First-principles data

Compound  System  Functional  Remark  Result
bare Mo(110)  ordered monolayer of the phosphonic acid C11H25O4P (R-PO(OH)2 → RPO3H* + ½ H2, R = 11-hydroxyundecyl), 4.77 molecules per nm², 1 per cell  r2SCAN+rVV10 on rev-vdW-DF2 geometries  not checked against measurements  monolayer formation energy per molecule from the uncoated substrate and the vapor (negative values favorable) -4.05 eV; work function of the bare surface 4.76 eV
clean copper (100) surface  ordered monolayer of the alkyne C10H18 (R-C≡CH → RCC* + ½ H2, R = octyl), 5.26 molecules/nm², 2 per cell  rev-vdW-DF2  not checked against measurements  monolayer formation energy per molecule from the uncoated substrate and the vapor (negative values favorable) -1.61 eV; ΔE_rxn per unit area (vs uncoated surface + gas, negative if exothermic) -8.5 eV/nm²; work function of the bare surface 4.81 eV
clean cobalt (0001) surface  ordered monolayer of the phosphonic acid C4H11O3P (R-PO(OH)2 → RPO3* + H2, R = butyl), 3.17 molecules/nm², 1 per cell  optB88-vdW on rev-vdW-DF2 geometries  not checked against measurements  monolayer formation energy per molecule from the uncoated substrate and the vapor (negative values favorable) -1.83 eV
adsorbate-free TiN(100)  ordered monolayer of the phosphonic acid C10H6F17O3P (R-PO(OH)2 → RPO3H* + ½ H2, R = 1H,1H,2H,2H-perfluorodecyl), 3.2 molecules/nm², 2 per cell  optB88-vdW on rev-vdW-DF2 geometries  not checked against measurements  monolayer formation energy per molecule from the uncoated substrate and the vapor (negative values favorable) -4.35 eV
pristine m-HfO₂(1̄11)  ordered monolayer of the phosphonic acid C6H6F9O3P (R-PO(OH)2 → RPO3H* + H*, R = 1H,1H,2H,2H-perfluorohexyl, H* on a surface anion), 2.29 molecules/nm², 1 per cell  r2SCAN+rVV10 on rev-vdW-DF2 geometries  not checked against measurements; protons moved, so the layer isn't quite the equation's product  monolayer formation energy per molecule from the uncoated substrate and the vapor (negative values favorable) -4.56 eV
clean tungsten (110) surface  ordered monolayer of the phosphonic acid C4H11O3P (R-PO(OH)2 → RPO3* + H2, R = butyl), 4.72 molecules/nm², 1 per cell  rev-vdW-DF2  not checked against measurements  monolayer formation energy per molecule from the uncoated substrate and the vapor (negative values favorable) -3.66 eV; ΔE_rxn per unit area (vs uncoated surface + gas, negative if exothermic) -17.2 eV/nm²; work function of the bare surface 5.09 eV
hydroxylated α-Al₂O₃(0001) slab with 15.3 bridging OH per nm² of surface  ordered monolayer of the aminosilane C8H21NSi (O-H* + R-SiMe2(NMe2) → O-SiMe2R* + HNMe2, R = butyl), 2.56 molecules/nm², 2 per cell  BEEF-vdW on rev-vdW-DF2 geometries  not checked against measurements  monolayer formation energy per molecule from the uncoated substrate and the vapor (negative values favorable) -0.32 eV
clean ruthenium (0001) surface  ordered monolayer of the thiol C7H8S (R-SH → RS* + ½ H2, R = benzyl), 4.54 molecules/nm², 2 per cell  r2SCAN+rVV10 on rev-vdW-DF2 geometries  not checked against measurements  monolayer formation energy per molecule from the uncoated substrate and the vapor (negative values favorable) -2.65 eV; work function of the bare surface 5.16 eV
bare (101) surface of anatase TiO₂  ordered monolayer of the thiol C12H10S (R-SH → RS* + H*, R = biphenyl-4-yl, H* on a surface anion), 3.45 molecules/nm², 2 per cell  rev-vdW-DF2  not checked against measurements; protons moved, so the layer isn't quite the equation's product  monolayer formation energy per molecule from the uncoated substrate and the vapor (negative values favorable) -1.27 eV; ΔE_rxn per unit area (vs uncoated surface + gas, negative if exothermic) -4.4 eV/nm²
Si(100)-(2×1):H with one H per dimer Si  ordered monolayer of the alkyne C6H10 (Si-H* + R-C≡CH → Si-CH=CHR*, R = butyl), 3.38 molecules/nm², 2 per cell  optB88-vdW on rev-vdW-DF2 geometries  not checked against measurements  monolayer formation energy per molecule from the uncoated substrate and the vapor (negative values favorable) -2.43 eV
bare monoclinic WO3(001)  ordered monolayer of the carboxylic acid C7H6O2 (R-COOH → RCOO* + H*, R = phenyl, H* on a surface anion), 3.69 molecules per nm², 2 per cell  rev-vdW-DF2  not checked against measurements; protons moved, so the layer isn't quite the equation's product  monolayer formation energy per molecule from the uncoated substrate and the vapor (negative values favorable) -1.52 eV; ΔE_rxn per unit area (vs uncoated surface + gas, negative if exothermic) -5.6 eV/nm²